First-principles data

Ni3Si (Pm-3m), dissolved Ge, rich limits set by the pure elements or spontaneous vacancies, ignoring other compounds by RPBE on r²SCAN geometries (remark: the same calculation in r2SCAN missed its lab check; this route is in doubt) -> equilibrium activation energy for diffusion by the Ni vacancy mechanism, relative to its most stable site (Ni-rich limit) 3.73 eV, equilibrium activation energy Q for diffusion via Ni vacancies in the Si-rich limit, measured from its lowest-energy site 1.49 eV